Calculated properties

At the r2SCAN meta-GGA level, Ca3MnN3 in Cmcm shows a largest atomic moment of 1.56 μB, a magnetisation of 0.00 T and a lead of parallel spins over the best other order of -33 meV per magnetic atom. At the r2SCAN meta-GGA level, hexagonal Ca-Fe-In compound CaFeIn in No. 189 shows a density of 5.08 g/cm³, an energy above competing phases of 474 meV/atom, a cohesive energy of 2.97 eV/atom and a states at Fermi level of 0.59 per eV per atom. At the r2SCAN meta-GGA level, orthorhombic Ta-Zn compound TaZn in No. 53 shows a net moment of 0.00 μB per atom. According to r²SCAN+rVV10, monoclinic Cu2SeO6 in No. 12 has a net moment of 0.11 μB per atom. According to HSE06 hybrid DFT, triclinic Na3CoO(CO3)2 in No. 2 has a theoretical band gap of 3.44 eV. According to r²SCAN+rVV10, orthorhombic Na-Hg-Sn compound Na2HgSn in No. 63 has a volume of 27.7 Å³ per atom. According to AFQMC on cohesion (with the RPA's size correction), theta-Al2O3 has a cohesive energy by AFQMC of 6.42 eV per atom and a share of the cohesive energy that comes from correlation of 29 %. As measured, Al2O3 (phase not stated) has a cohesive energy of 6.39 eV per atom. According to r2SCAN meta-GGA, CsNa2YBi2 in Pmc21 has a volume of 38.8 Å³ per atom. At the r2SCAN meta-GGA level, trigonal Fe6Ta4O19 (iron tantalum oxide) in No. 162 shows a magnetisation with spins free to turn of 0.00 T and a net moment per magnetic atom with spins free to turn of 0.00 μB. According to r2SCAN meta-GGA, monoclinic SrFeC (strontium iron carbide) in No. 14 has an energy of formation of 0.10 eV per atom. At the derived from the RPA on formation and cohesion (on r²SCAN's orbitals) level, triclinic Li2CoFeAlS5 in No. 1 shows a heat of formation per weight by the RPA of 3.144 kJ/g. At the r²SCAN+U level, triclinic Na12Co4O(CO3)8Cl3 in No. 2 shows a shear modulus of 24 GPa and a Young's modulus of 62 GPa. According to DFT (PBEsol), hexagonal Ta5AuC4 (tantalum gold carbide) in No. 194 has a volume of 12.4 Å³ per atom. At the r2SCAN meta-GGA level, hexagonal W-Mn compound WMn2 in No. 194 shows a density of 12.35 g/cm³, an energy above competing phases of 104 meV/atom, a cohesive energy of 4.70 eV/atom and a states at Fermi level of 0.68 per eV per atom. At the r²SCAN+rVV10 level, tetragonal Mn3AlAs3 (manganese aluminum arsenide) in No. 119 shows an energy of formation of -0.36 eV per atom. At the r2SCAN meta-GGA level, the trigonal Nb-W-Mn compound Nb2W6Mn(10-11) surface in No. 164 shows a surface energy of 3.34 J/m².